{"formula": "ZrCl4(ads) on β-Si3N4(0001), surface termination 6.0 NH2/nm² + 6.0 NH/nm²", "case": "coverage 0.67 per nm², intact", "xc": "rev-vdW-DF2//r2SCAN+rVV10", "remark": "not checked against measurements", "adsorption energy (negative if bound) [eV]": -1.12}
{"formula": "N_O in a-Ga2O3", "case": "mean over sites", "xc": "DFT-r2SCAN", "remark": "a learned potential made the glass; not checked against measurements, and a related check on crystals missed", "reaction energy of filling the O vacancy (negative if favourable) (from ½N2, charge 0 when empty and -1 when filled, Fermi level at the conduction band minimum) [eV]": -0.68, "reaction energy of filling the O vacancy (negative if favourable) (from ½N2, charge +2 when empty and -1 when filled, Fermi level at the conduction band minimum) [eV]": -1.79}
{"formula": "F-loss channel forming MgCl⁻ in DEA to gaseous MgFCl", "xc": "r2SCAN-D4//ωB97X-D3(BJ)", "remark": "not checked against measurements", "thermochemical threshold energy at 0 K [eV]": 4.47}
{"formula": "inward diffusion of O at the Ru/Si-terminated CsCl-type RuSi(110) surface", "case": "the most weakly bound atom of an adsorbed layer of 5.5 O atoms/nm² (4 per cell), with the others left on the surface, from its most stable site on the surface to that 2.15 to 4.3 Å deep", "xc": "RPBE + harmonic transition-state theory on rescaled rev-vdW-DF2 geometries and vibrations", "remark": "not checked against measurements; the layer reconstructs the surface, and other reconstructions may be lower", "log10 of the rate constant in s⁻¹ (200 °C)": -28.0, "log10 of the rate constant in s⁻¹ (300 °C)": -20.9, "log10 of the rate constant in s⁻¹ (400 °C)": -15.9}
{"formula": "aqueous conversion of [Sn(CH3N5)(OH)(H2O)2]⁺ (distorted seesaw, singlet, ligand bound by 1 ring N, protonated at ring N) to [Sn(CH3N5)(OH)(H2O)]⁺ (trigonal pyramidal, singlet, ligand bound by 1 ring N, protonated at ring N)", "case": "balanced by liquid water; ligand, in any protonation state: 5-aminotetrazolate", "xc": "ωB97M-V/SMD//B3LYP-D4 with no outer waters", "remark": "not checked against measurements", "standard Gibbs energy change at 25 °C [kJ/mol]": -2.1}
{"formula": "amorphous Al2O3 with 7.2 OH per nm²", "case": "reaction Hf(NEtMe)4 → Hf(NEtMe)3* + NEtMe* (Hf(NEtMe)4 = tetrakis(ethylmethylamido)hafnium), 2.22 nm² cell, gas at 10 Pa", "xc": "transition-state theory on rev-vdW-DF2//r2SCAN+rVV10", "remark": "this method missed its lab check on sticking probabilities; includes a surface proton's move; one patch of a glass that a learned potential made; the slab has a lower form; with estimated vibrations", "log10 of the rate constant of the reaction from the adsorbed state in s⁻¹ (250 °C)": 4.7}
{"formula": "wurtzite CoO(0001) with 5.7 bridging OH per nm² (a model of cobalt's native oxide)", "case": "H2O adsorbed on a full inhibitor layer of aniline (bound by aniline + OH* → C6H6N* + H2O; 3.6 per nm²), 1.40 nm² cell", "xc": "transition-state theory on HSE06-D3(BJ)//r2SCAN+rVV10", "remark": "r2SCAN+rVV10 missed its lab check on layers' densities and losses; includes a rearrangement of the surface", "Arrhenius activation energy of molecular desorption (250 °C) [eV]": 0.82, "log10 of the rate constant of molecular desorption in s⁻¹ (150 °C)": 7.3, "log10 of the rate constant of molecular desorption in s⁻¹ (250 °C)": 9.1, "log10 of the rate constant of molecular desorption in s⁻¹ (350 °C)": 10.4, "log10 of the rate constant of molecular desorption in s⁻¹ (450 °C)": 11.3}
{"formula": "amorphous Ga-Zn-O with Ga:Zn = 1:5", "case": "O atom (bonded to 4 Zn; 3.14 Å from the defect) at an O vacancy holding one H (charge -1; as H on metal; the missing O was bonded to 4 Zn; nearest metals Zn at 1.8 Å, Zn at 1.8 Å, Zn at 2.2 Å, Zn at 2.7 Å and Zn at 3.3 Å)", "xc": "DFT-r2SCAN", "remark": "not checked against measurements; a learned potential made the glass; metals trap two of the electrons, and in HSE06 such forms are almost never as stable as charge +1; without the cell's charged background, about 0.2 eV higher per unit of positive charge; with the core hole its sign may differ", "initial-state O 1s binding-energy shift (relative to its element's mean in the defect-free film) [eV]": 0.25, "initial-state O 1s binding-energy shift (relative to the same atom without the defect) [eV]": 0.12}
{"formula": "bare Ru(0001) slab", "case": "surface Ru atom (bonded to H and 9 Ru; level with the adsorbate-free surface's top heavy atom; one of 3 alike) beside adsorbed atomic H, coverage 0.99 per nm²", "xc": "r2SCAN ΔSCF on r2SCAN+rVV10 geometries", "core-level Ru 3d5/2 binding energy (from the Fermi level, calibrated to one measured line) [eV]": 279.68, "core-level Ru 3d5/2 binding-energy shift (relative to the substrate's own line) [eV]": -0.31, "initial-state part of the Ru 3d5/2 shift (relative to the substrate's own line) [eV]": -0.25, "final-state (screening) part of the Ru 3d5/2 shift (relative to the substrate's own line) [eV]": -0.06}
{"formula": "reaction of OH⁻ with Ge(GeH3)(OH)2-H (a germanium cluster model) in water that breaks the Ge–H bond", "case": "3 further explicit waters, etchant at 1 mol/L, associative path", "xc": "r2SCAN-D4/SMD//B3LYP-D4", "remark": "this method missed its lab check; ωB97M-V's barriers for Ge and SiGe are far above those from measured etch rates", "Gibbs energy barrier at 25 °C (largest rise from the reactants or any minimum reached first) [kJ/mol]": 85.3, "log10 of the Eyring rate per bond in s⁻¹ (25 °C, 1 mol/L of etchant)": -2.2}
{"formula": "dipolar dissociation (DD) channel e⁻ + SiCl2(OH) → [OH]⁻ + [SiCl2]⁺ + e⁻ (gas phase)", "xc": "PBE0-D3(BJ)//ωB97X-D3(BJ)", "remark": "not checked against measurements", "thermochemical threshold energy at 0 K [eV]": 11.47}
{"formula": "In-Ga-Zn oxide (amorphous, 4:2:3 metal atomic ratio)", "case": "In atom (bonded to 6 O at 2.14 to 2.32 Å), defect-free, quenched sample 1", "xc": "r2SCAN with semicore states", "remark": "such values missed their lab check, which had only other elements; a learned potential made the glass", "quadrupole coupling C_Q of ¹¹⁵In [MHz]": 204}
{"formula": "first intermediate species in the mechanism by which OH⁻ splits the Si–O linkage of SiF3–OSi(OSiH3)3 (a molecular cluster model of SiO2) in water", "case": "3 further explicit waters, etchant at 1 mol/L, associative path; at this point: adduct", "xc": "B3LYP-D4/C-PCM", "Si-O distance (bond to the leaving group) [Å]": 1.660}
{"formula": "bare 4H-SiC(11-20)", "xc": "r2SCAN+rVV10", "remark": "a thin slab's edges, which may be those of its other face", "valence band maximum relative to the vacuum level [eV]": -5.64, "conduction band minimum relative to the vacuum level [eV]": -4.63}
{"formula": "aqueous cleavage of the Si-O bond of Si(OH)3-OPO(OH)2 (a cluster model of phosphosilicate glass) by HF with H3O⁺", "case": "3 further explicit waters, etchant at 1 mol/L, its parts already together, associative path", "xc": "PBE0-D3(BJ)/SMD//B3LYP-D4", "remark": "this method missed its lab check", "Gibbs energy barrier at 25 °C (largest rise from the reactants or any minimum reached first) [kJ/mol]": 33.4, "log10 of the Eyring rate per bond in s⁻¹ (25 °C, 1 mol/L of preassociated etchant)": 6.9}
{"formula": "amorphous In-Ga-Zn oxide (In:Ga:Zn = 1:3:2)", "case": "O atom (neighbours Ga at 1.86 Å (which has 4 O), Ga at 1.88 Å (4 O), Ga at 1.89 Å (4 O)), defect-free, quenched sample 4, 1 eV broadening, energy scale calibrated to ZnO's measured peak", "xc": "r2SCAN with half a core hole", "remark": "such values missed their lab check; a learned potential made the glass", "onset of the O K-edge absorption (where the cross-section reaches 0.25 Mb) [eV]": 533.35, "centroid of the O K-edge absorption (over 528 to 548 eV) [eV]": 539.36, "peak energy of the O K-edge absorption (the only peak) [eV]": 538.0}
{"formula": "the reaction CHC* → C2* + H* on Co/Si-terminated CoSi(100) precovered with 13.7 Si per nm²", "case": "1.17 nm² cell", "xc": "harmonic transition-state theory on RPBE//rev-vdW-DF2", "remark": "the surface itself rearranges; the layer rearranges into a higher form than its reference, and a lower one may exist", "log10 of the backward rate constant in s⁻¹ (300 °C, per site at unit coverages)": 2.1}
{"formula": "In-Ga-Zn oxide (amorphous, 2:1:1 metal atomic ratio)", "case": "Ga atom (bonded to 4 O; 3.86 Å from the defect) at interstitial H (charge -1; as a hydroxyl; nearest metals Ga at 2.4 Å, Zn at 2.6 Å, Ga at 2.6 Å, Ga at 2.6 Å and In at 2.9 Å)", "xc": "LAK on r2SCAN geometries", "remark": "such values missed their lab check; a learned potential made the glass; the structure isn't a minimum in HSE06; metals trap two of the electrons, and in HSE06 such forms are almost never as stable as charge +1; includes a lasting rearrangement of the glass; the sign means little, as η is near 1", "quadrupole coupling C_Q of ⁷¹Ga [MHz]": 20.5}
{"formula": "polar orthorhombic (Pca21) HfO2 with In on 12.5% of the cation sites and Nb on 12.5% of the cation sites", "case": "stress-free, one quasi-random Hf24In4Nb4O64 cell, single domain, axis 1 the long one and 3 along the polarization as counted from fluorite", "xc": "DFT-r2SCAN", "remark": "not checked against measurements", "elastic constant C11 [GPa]": 300, "elastic constant C22 [GPa]": 386, "elastic constant C33 [GPa]": 381, "elastic constant C23 [GPa]": 125, "elastic constant C13 [GPa]": 81, "elastic constant C12 [GPa]": 116}
{"formula": "gas-phase dissociation Sn(allyl)2⁻ (rearranged) → Sn(allyl) + allyl⁻", "xc": "ωB97M-V//ωB97X-D3(BJ)", "remark": "not checked against measurements", "dissociation energy at 0 K [eV]": 2.04}
{"formula": "SiHI2 adsorbed on Si-terminated HfSi(210) (axes b < c < a)", "xc": "rev-vdW-DF2", "remark": "an adsorbate has partly split", "net Bader charge on the adsorbate [e]": -0.83, "work function change on adsorption (one adsorbate per 1.07 nm²) [eV]": 0.40, "highest harmonic wavenumber of the adsorbate [cm-1]": 1562}
{"formula": "m-ZrO2(001) surface hydroxylated with 7.5 bridge-bonded OH per nm²", "case": "reaction O-H* + AlEt3 → O-AlEt2* + C2H6 (first ligand exchange), 1.07 nm² cell", "xc": "transition-state theory on ωB97M-V//r2SCAN+rVV10", "remark": "r2SCAN+rVV10 missed its lab check on barriers", "log10 of the rate constant of crossing the barrier in s⁻¹ (from the adsorbed state, 100 °C)": 7.2, "log10 of the rate constant of crossing the barrier in s⁻¹ (from the adsorbed state, 200 °C)": 8.3, "log10 of the rate constant of crossing the barrier in s⁻¹ (from the adsorbed state, 300 °C)": 9.0, "log10 of the rate constant of crossing the barrier in s⁻¹ (from the adsorbed state, 400 °C)": 9.5}
{"formula": "V_O defect in amorphous In-Ga oxide, In/Ga = 2/1", "case": "mean over sites", "xc": "r2SCAN + transition-state theory", "remark": "a learned potential made the glass; not checked against measurements", "log10 of the lowest-barrier hop's rate per second (charge +2, the vacancy moves, at 100 °C)": 6.1, "log10 of the lowest-barrier hop's rate per second (charge +2, the vacancy moves, at 250 °C)": 8.1, "log10 of the lowest-barrier hop's rate per second (charge +2, the vacancy moves, at 400 °C)": 9.1}
{"formula": "underdense amorphous InGaZnO4 of density 5.53 g/cm³", "case": "O atom (bonded to 3 In and 1 Zn at 1.97 to 2.27 Å), defect-free, quenched sample 3", "xc": "DFT-r2SCAN", "remark": "such values missed their lab check; a learned potential made the glass", "quadrupole coupling C_Q of ¹⁷O [MHz]": 1.41, "field-gradient asymmetry η": 0.86}
{"formula": "isolated He⁰–Sn⁰ atom pair", "case": "lowest electronic state found, the interaction energy over the bare nuclei's repulsion", "xc": "scalar-relativistic r2SCAN", "remark": "not checked against measurements", "screening function (0.35 Å apart)": 0.147, "screening function (0.4 Å apart)": 0.119, "screening function (0.45 Å apart)": 0.0972, "screening function (0.5 Å apart)": 0.0808, "screening function (0.6 Å apart)": 0.0578, "screening function (0.7 Å apart)": 0.0424}
{"formula": "monoclinic HfZrO4 (HZO)", "sg": "Pc, No. 7", "case": "carbon–carbon defect pair (C_{O}–C_{O}), polar orthorhombic phase, Hf and Zr in alternate (001) planes, charge +2, on the O site with 2 Hf at 2.04 to 2.13 Å and 1 Zr at 2.17 Å and the O site with 2 Hf at 2.04 to 2.14 Å and 1 Zr at 2.17 Å, atom: Hf with 5 O at 1.96 to 2.16 Å and 2 C at 2.29 to 2.31 Å, 2.3 Å from the defect", "xc": "PBEsol ΔSCF on r2SCAN geometries", "remark": "such values missed their lab check, which had only other elements; the frozen core may make Hf's shifts 10 to 20% too large", "core-level Hf 4f binding-energy shift (relative to the perfect crystal) [eV]": 0.15}
{"formula": "P21/c monoclinic ZrO2 with cation-site Al (6.25%) and anion-site F (3.12%)", "case": "stress-free, one quasi-random Zr30Al2O62F2 cell", "xc": "DFT (LDA)", "remark": "not checked against measurements", "mean optical permittivity": 5.12}
{"formula": "gas-phase reaction Os(CO)4 → Os(CO)3 + CO", "xc": "r2SCAN-D4//PBE0-D3(BJ)", "remark": "this method missed its lab check", "bond dissociation enthalpy at 298 K [kJ/mol]": 209.0}
{"formula": "gas-phase ion-pair formation e⁻ + Ga(OEt)3 → Ga(OEt)2⁻ + OEt⁺ (rearranged) + e⁻", "xc": "PBE0-D3(BJ)//ωB97X-D3(BJ)", "remark": "not checked against measurements", "thermochemical threshold energy at 0 K [eV]": 7.75}
{"formula": "the gas-phase silylation SnCl4 + SiH4 → Sn(SiH3)Cl3 + HCl", "xc": "ωB97X-D3(BJ)", "reaction entropy at 298 K and 1 bar [J/(mol K)]": 21.1, "zero-point contribution to the reaction enthalpy [kJ/mol]": -2.3}
{"formula": "diffusion of the Al self-interstitial along the coincidence interface of Al3Sc(111) with two sheets of graphene", "case": "matched at 3:16 surface cells, rotated by 30°, graphene strained by 1.8% and 1.8%", "xc": "rev-vdW-DF2", "remark": "the same calculation in r2SCAN missed its lab check; an idealized interface", "segregation energy from the same defect in bulk Al3Sc (negative if bound) [eV]": -2.56}
{"formula": "protonation of adsorbed acac by N2H4* to form Hacac* and NH2NH* on Mo(321)", "case": "Hacac: acetylacetone (enol), acac: acetylacetonate", "xc": "RPBE//rev-vdW-DF2", "remark": "not checked against measurements", "reaction energy (each species adsorbed separately) [eV]": -0.02}